Simulation summary

## WC-type molybdenum monocarbide, Zn incorporated on the Mo sublattice, 1 in 18
rVV10 results
remark: doubtful: it includes the strain energy of another functional's geometry
ΔE_sub: 4.12 eV

## Nb₂WS₄Se₂, P incorporated on the Se sublattice in a sheet, 1 in 8
LDA results
remark: doubtful: it includes the strain energy of another functional's geometry
ΔE_sub: 1.62 eV

## Cr₄GeC₂P (space group P6̄m2), Se incorporated on the P sublattice, 1 in 4
PBEsol results
remark: doubtful
ΔE_sub: 0.99 eV

## Y₈CP₃S₄ (space group R3̄m), La incorporated on the Y sublattice (next to 1 C, 2 P and 3 S), 1 in 16
MACE-MPA-0 (machine-learned potential) results
ΔE_sub: 0.22 eV

## Zr₂AuC (space group P6₃/mmc), B incorporated on the C sublattice, 1 in 8
r2SCAN results
ΔE_sub: 0.94 eV

## Pd₃Ag₂Sn (space group P2/m), Pt incorporated on the Pd sublattice (next to 6 Ag, 4 Pd and 2 Sn), 1 in 12
PET-OMAD-S (machine-learned potential) results
ΔE_sub: 0.19 eV

## AgCuIn₄ (space group Fmmm), Pt incorporated on the Cu sublattice, 1 in 4
HSE06 results
remark: doubtful: it includes the strain energy of another functional's geometry
ΔE_sub: -1.60 eV

## SrZnBiF (space group P4/nmm), S incorporated on the Bi sublattice, 1 in 8
PBEsol results
remark: doubtful
ΔE_sub: -0.95 eV